DFT results

the reaction Ru(chd)(CO)3* → Ru(chd)(CO)2* + CO* on Ru(0001) precovered with 1.3 chd per nm² (1.59 nm² cell, chd: 1,3-cyclohexadiene) was studied in rev-vdW-DF2 (remark: the search may have missed a lower arrangement of the layer), where its Ru-C distance in the transition state (breaking bond) equals 2.90 Å, its magnitude of the transition state's imaginary frequency (rigid slab) equals 59 cm-1, its net Bader charge on the adsorbate in the transition state equals -1.46 e and its zero-point correction to the forward barrier equals -0.04 eV.
Within rev-vdW-DF2, the reaction Ru(CH2C(CH)CH2)(CO)3* → Ru(CO)3* + CH2C(CH)CH2* on Ru/Si-terminated CsCl-type RuSi(110) is found to have a Ru-C distance in the transition state (breaking bond) of 3.43 Å, a magnitude of the transition state's imaginary frequency (rigid slab) of 36 cm-1, a net Bader charge on the adsorbate in the transition state of -2.10 e and a zero-point correction to the forward barrier of -0.06 eV.
Within rev-vdW-DF2, Ru(cyclo[CH2CHCHCHCHCH])(CO)3* → Ru(CO)3* + cyclo[CH2CHCHCHCHCH]* on Al-terminated RuAl(100) is found to have a Ru-C distance in the transition state (breaking bond) of 2.73 Å, a magnitude of the transition state's imaginary frequency (rigid slab) of 96 cm-1, a net Bader charge on the adsorbate in the transition state of -2.62 e and a zero-point correction to the forward barrier of -0.02 eV.